Cu15Si4 (copper silicide) (space group I-43d) by r²SCAN → Cu 3d PDOS at EF (states/eV/Cu atom) 0.073, Si 3p PDOS at EF (states/eV/Si atom) 0.31
La3Ir2Ge3 (lanthanum iridium germanide) (space group Cmcm) by r²SCAN → La 5d PDOS at EF (states/eV/La atom) 0.59, La 4f PDOS at EF (states/eV/La atom) 0.086, Ir 5d PDOS at EF (states/eV/Ir atom) 0.54, Ge 4s PDOS at EF (states/eV/Ge atom) 0.026, Ge 4p PDOS at EF (states/eV/Ge atom) 0.49
SrAuGa3 intermetallic (space group I4mm) by r²SCAN → Sr 4d PDOS at EF (states/eV/Sr atom) 0.33, Au 5d PDOS at EF (states/eV/Au atom) 0.084, Ga 4s PDOS at EF (states/eV/Ga atom) 0.061, Ga 4p PDOS at EF (states/eV/Ga atom) 0.31
Cr4Mn2Zn3N3 (chromium manganese zinc nitride) (space group C2/c) by r²SCAN → Cr 3d PDOS at EF (states/eV/Cr atom) 0.51, Mn 3d PDOS at EF (states/eV/Mn atom) 0.26, Zn 3d PDOS at EF (states/eV/Zn atom) 0.008, N 2p PDOS at EF (states/eV/N atom) 0.054
Sr2Cu4Ga3Al intermetallic (space group P-4m2) by r²SCAN → Sr 4d PDOS at EF (states/eV/Sr atom) 0.57, Cu 3d PDOS at EF (states/eV/Cu atom) 0.12, Ga 4s PDOS at EF (states/eV/Ga atom) 0.050, Ga 4p PDOS at EF (states/eV/Ga atom) 0.67, Al 3p PDOS at EF (states/eV/Al atom) 0.51
Ca2Ag3Au2 intermetallic (space group C2/m) by r²SCAN → Ca 3d PDOS at EF (states/eV/Ca atom) 0.32, Ag 4d PDOS at EF (states/eV/Ag atom) 0.029, Au 5d PDOS at EF (states/eV/Au atom) 0.047
AgCu3Se2 (silver copper selenide) (space group C2/m) by r²SCAN → Ag 4d PDOS at EF (states/eV/Ag atom) 0.007, Cu 3d PDOS at EF (states/eV/Cu atom) 0.017, Se 4p PDOS at EF (states/eV/Se atom) 0.047
Ti3TaC2N2 (space group R-3m) by r²SCAN → Ti 3d PDOS at EF (states/eV/Ti atom) 0.63, Ta 5d PDOS at EF (states/eV/Ta atom) 0.37, C 2p PDOS at EF (states/eV/C atom) 0.12, N 2p PDOS at EF (states/eV/N atom) 0.11
La3Ag2Al9 intermetallic (space group Immm) by r²SCAN → La 5d PDOS at EF (states/eV/La atom) 0.83, La 4f PDOS at EF (states/eV/La atom) 0.071, Ag 4d PDOS at EF (states/eV/Ag atom) 0.080, Al 3p PDOS at EF (states/eV/Al atom) 0.22
Ag8Zn2Sn intermetallic (space group P2/m) by r²SCAN → Ag 4d PDOS at EF (states/eV/Ag atom) 0.041, Zn 3d PDOS at EF (states/eV/Zn atom) 0.004, Sn 5s PDOS at EF (states/eV/Sn atom) 0.063, Sn 5p PDOS at EF (states/eV/Sn atom) 0.66
HfRh4Zn2Al intermetallic (space group P4/mmm) by r²SCAN → Hf 5d PDOS at EF (states/eV/Hf atom) 0.20, Rh 4d PDOS at EF (states/eV/Rh atom) 0.27, Zn 3d PDOS at EF (states/eV/Zn atom) 0.006, Al 3p PDOS at EF (states/eV/Al atom) 0.13
CaY3Bi4 intermetallic (space group P2/c) by r²SCAN+rVV10 → Ca 3d PDOS at EF (states/eV/Ca atom) 0.20, Y 4d PDOS at EF (states/eV/Y atom) 0.18, Bi 6s PDOS at EF (states/eV/Bi atom) 0.003, Bi 6p PDOS at EF (states/eV/Bi atom) 0.42
Y2Pt4Zn5 intermetallic (space group Fmmm) by r²SCAN → Y 4d PDOS at EF (states/eV/Y atom) 0.76, Pt 5d PDOS at EF (states/eV/Pt atom) 0.13, Zn 3d PDOS at EF (states/eV/Zn atom) 0.009
SrAu10Bi intermetallic (space group Pmmm) by r²SCAN → Sr 4d PDOS at EF (states/eV/Sr atom) 0.28, Au 5d PDOS at EF (states/eV/Au atom) 0.081, Bi 6s PDOS at EF (states/eV/Bi atom) 0.009, Bi 6p PDOS at EF (states/eV/Bi atom) 1.25
RuRh4Ga5 intermetallic (space group P4/mmm) by r²SCAN → Ru 4d PDOS at EF (states/eV/Ru atom) 0.51, Rh 4d PDOS at EF (states/eV/Rh atom) 0.27, Ga 4s PDOS at EF (states/eV/Ga atom) 0.042, Ga 4p PDOS at EF (states/eV/Ga atom) 0.081
Mn5Pd6Au (space group Immm) by r²SCAN → Mn 3d PDOS at EF (states/eV/Mn atom) 0.12, Pd 4d PDOS at EF (states/eV/Pd atom) 0.057, Au 5d PDOS at EF (states/eV/Au atom) 0.054
LiPt2CdH (lithium platinum cadmium hydride) (space group P4/mmm) by r²SCAN → Pt 5d PDOS at EF (states/eV/Pt atom) 0.21, Cd 4d PDOS at EF (states/eV/Cd atom) 0.009, H 1s PDOS at EF (states/eV/H atom) 0.049
ZrRh2Al5 intermetallic (space group I4/mmm) by r²SCAN → Zr 4d PDOS at EF (states/eV/Zr atom) 1.27, Rh 4d PDOS at EF (states/eV/Rh atom) 0.70, Al 3p PDOS at EF (states/eV/Al atom) 0.22
Ag6Zn2Ga3 intermetallic (space group R-3m) by r²SCAN → Ag 4d PDOS at EF (states/eV/Ag atom) 0.047, Zn 3d PDOS at EF (states/eV/Zn atom) 0.004, Ga 4s PDOS at EF (states/eV/Ga atom) 0.12, Ga 4p PDOS at EF (states/eV/Ga atom) 0.32
La2Ni3Si (space group Fmmm) by r²SCAN → La 5d PDOS at EF (states/eV/La atom) 0.53, La 4f PDOS at EF (states/eV/La atom) 0.063, Ni 3d PDOS at EF (states/eV/Ni atom) 0.47, Si 3p PDOS at EF (states/eV/Si atom) 0.64
Sr3IrGa3 intermetallic (space group C2/m) by r²SCAN → Sr 4d PDOS at EF (states/eV/Sr atom) 0.55, Ir 5d PDOS at EF (states/eV/Ir atom) 0.64, Ga 4s PDOS at EF (states/eV/Ga atom) 0.031, Ga 4p PDOS at EF (states/eV/Ga atom) 0.92
Cu12Sb4S13 (space group I-43m) by r²SCAN → Cu 3d PDOS at EF (states/eV/Cu atom) 0.71, Sb 5s PDOS at EF (states/eV/Sb atom) 0.019, Sb 5p PDOS at EF (states/eV/Sb atom) 0.14, S 3p PDOS at EF (states/eV/S atom) 0.57
Y2Pd4ZnGe3 (yttrium palladium zinc germanide) (space group P-4m2) by r²SCAN → Y 4d PDOS at EF (states/eV/Y atom) 0.72, Pd 4d PDOS at EF (states/eV/Pd atom) 0.28, Zn 3d PDOS at EF (states/eV/Zn atom) 0.011, Ge 4s PDOS at EF (states/eV/Ge atom) 0.027, Ge 4p PDOS at EF (states/eV/Ge atom) 0.44
LaCu5Al7 intermetallic (space group Imm2) by r²SCAN → La 5d PDOS at EF (states/eV/La atom) 0.54, La 4f PDOS at EF (states/eV/La atom) 0.090, Cu 3d PDOS at EF (states/eV/Cu atom) 0.071, Al 3p PDOS at EF (states/eV/Al atom) 0.21